compound, symmetry, method, calculated band gap [eV]
Sc2OsNi, "P4/mmm, no. 123", HSE06, 0.0